{"compound": "diamond-cubic Ge", "space_group": "Fd-3m", "system": "oxygen on a lattice site (O_Ge), lowest-energy structure taken separately for each charge", "method": "hybrid DFT (HSE06)", "change in charged-state formation energy at EF = VBM, q = -1, hydrostatic ΔV/V = -1.5% [meV]": -84, "change in charged-state formation energy at EF = VBM, q = -1, hydrostatic ΔV/V = +1.5% [meV]": 70, "formation energy shift for q = -1 at EF = EV under -2% in-plane biaxial strain on (001), energetically preferred orientation [meV]": -580, "formation energy shift for q = -1 at EF = EV under +2% in-plane biaxial strain on (001), energetically preferred orientation [meV]": -217, "change in defect formation energy at -1% strain under uniaxial stress along [110] for charge state -1, most favorable orientation, Fermi level at the VBM [meV]": -212, "change in defect formation energy at +1% strain under uniaxial stress along [110] for charge state -1, most favorable orientation, Fermi level at the VBM [meV]": -52}
{"compound": "ZnGaInO4", "space_group": "P2/m", "system": "nitrogen-nitrogen pair (N_O–N_O), cation-ordered structure, lowest-energy configuration for each charge state", "method": "hybrid DFT (HSE06)", "remark": "the supercell may bias an open shell's anisotropy; not checked against measurements", "change in charged-state formation energy at EF = VBM, q = +1, hydrostatic ΔV/V = -1.5% [meV]": 72, "formation enthalpy change of the defect in charge state +1 with -2% equibiaxial strain in the (001) plane, Fermi energy at the valence-band edge [meV]": -207, "ΔE^f (q = +1, EF = Ev, σ ∥ [100], ε = -1%) [meV]": 28, "ΔE^f (q = +1, EF = Ev, σ ∥ [100], ε = +1%) [meV]": -31}
{"compound": "alpha-quartz SiO2", "space_group": "P3221", "system": "B on Si's site next to a vacancy of O, in its lowest form at each charge", "method": "hybrid DFT (HSE06)", "remark": "the pair may not be bound; not checked against measurements", "change in charged-state formation energy at EF = VBM, q = -1, hydrostatic ΔV/V = -1.5% [meV]": -77, "change in charged-state formation energy at EF = VBM, q = -1, hydrostatic ΔV/V = +1.5% [meV]": 74, "formation enthalpy change of the defect in charge state -1 with -2% equibiaxial strain in the (001) plane, Fermi energy at the valence-band edge [meV]": -157, "formation enthalpy change of the defect in charge state -1 with +2% equibiaxial strain in the (001) plane, Fermi energy at the valence-band edge [meV]": 156, "change in defect formation energy at -1% strain under uniaxial stress along [100] for charge state -1, most favorable orientation, Fermi level at the VBM [meV]": -74, "change in defect formation energy at +1% strain under uniaxial stress along [100] for charge state -1, most favorable orientation, Fermi level at the VBM [meV]": -1}
{"compound": "monoclinic Ga2O3", "system": "hydrogen-germanium pair (H_i–Ge_Ga), lowest-energy structure taken separately for each charge", "method": "hybrid DFT (HSE06)", "remark": "the pair may not be bound; not checked against measurements", "change in charged-state formation energy at EF = VBM, q = +2, hydrostatic ΔV/V = -1.5% [meV]": 36, "change in charged-state formation energy at EF = VBM, q = +2, hydrostatic ΔV/V = +1.5% [meV]": -38, "formation enthalpy change of the defect in charge state +2 with -2% equibiaxial strain in the (001) plane, Fermi energy at the valence-band edge [meV]": 105, "formation enthalpy change of the defect in charge state +2 with +2% equibiaxial strain in the (001) plane, Fermi energy at the valence-band edge [meV]": 104, "ΔE^f (q = +2, EF = Ev, σ ∥ [100], ε = -1%) [meV]": 18, "ΔE^f (q = +2, EF = Ev, σ ∥ [100], ε = +1%) [meV]": -15}
{"compound": "monoclinic HfO2", "space_group": "P21/c", "system": "C on O's site next to Mg on Hf's site, in its lowest form at each charge", "method": "hybrid DFT (HSE06)", "remark": "not checked against measurements", "change in charged-state formation energy at EF = VBM, q = +2, hydrostatic ΔV/V = -1.5% [meV]": 20, "change in charged-state formation energy at EF = VBM, q = +2, hydrostatic ΔV/V = +1.5% [meV]": -52, "formation enthalpy change of the defect in charge state +2 with -2% equibiaxial strain in the (001) plane, Fermi energy at the valence-band edge [meV]": -58, "formation enthalpy change of the defect in charge state +2 with +2% equibiaxial strain in the (001) plane, Fermi energy at the valence-band edge [meV]": -163, "ΔE^f (q = +2, EF = Ev, σ ∥ [100], ε = -1%) [meV]": -5, "ΔE^f (q = +2, EF = Ev, σ ∥ [100], ε = +1%) [meV]": -4}
{"compound": "B1 MgO", "system": "vacancy-lithium pair (V_O–Li_Mg), lowest-energy structure taken separately for each charge", "method": "hybrid DFT (HSE06)", "remark": "not checked against measurements", "change in charged-state formation energy at EF = VBM, q = -1, hydrostatic ΔV/V = -1.5% [meV]": 34, "change in charged-state formation energy at EF = VBM, q = -1, hydrostatic ΔV/V = +1.5% [meV]": -42, "formation energy shift for q = -1 at EF = EV under -2% in-plane biaxial strain on (001), energetically preferred orientation [meV]": -26, "formation energy shift for q = -1 at EF = EV under +2% in-plane biaxial strain on (001), energetically preferred orientation [meV]": -138, "change in defect formation energy at -1% strain under uniaxial stress along [110] for charge state -1, most favorable orientation, Fermi level at the VBM [meV]": -20, "change in defect formation energy at +1% strain under uniaxial stress along [110] for charge state -1, most favorable orientation, Fermi level at the VBM [meV]": -66}
{"compound": "β-Si3N4", "space_group": "P63/m", "system": "Sn on Si's site, in its lowest form at each charge", "method": "hybrid DFT (HSE06)", "remark": "not checked against measurements", "formation energy change ΔE_form of the defect in charge state 0 for a -1.5% hydrostatic change in cell volume [meV]": 280, "formation energy change ΔE_form of the defect in charge state 0 for a +1.5% hydrostatic change in cell volume [meV]": -273, "formation energy at -2% (001) biaxial strain relative to the unstrained crystal, q = 0 [meV]": 543, "formation energy at +2% (001) biaxial strain relative to the unstrained crystal, q = 0 [meV]": -539, "change in defect formation energy at -1% strain under uniaxial stress along [100] for charge state 0, most favorable orientation [meV]": 56, "change in defect formation energy at +1% strain under uniaxial stress along [100] for charge state 0, most favorable orientation [meV]": -100}
{"compound": "face-centered cubic Au", "system": "germanium on a lattice site (Ge_Au)", "method": "DFT (PBEsol)", "remark": "this method missed its lab check", "hydrostatic strain-induced shift in formation energy at ΔV/V = -1.5% [meV]": 16, "hydrostatic strain-induced shift in formation energy at ΔV/V = +1.5% [meV]": -19, "ΔEf at -2% biaxial strain in the (111) plane [meV]": -42, "ΔEf at +2% biaxial strain in the (111) plane [meV]": -61, "ΔE^f (σ ∥ [100], ε = -1%) [meV]": -3, "ΔE^f (σ ∥ [100], ε = +1%) [meV]": -5}